Calculated properties

monoclinic HfO2 in P21/c, C on O's site next to Ta on Hf's site
functional: r2SCAN
remark: the host may rearrange around C_O–Ta_Hf(+5); C_O–Ta_Hf(+5) may not be converged
metastable (5+/6+) transition level above the valence band: 0.20 eV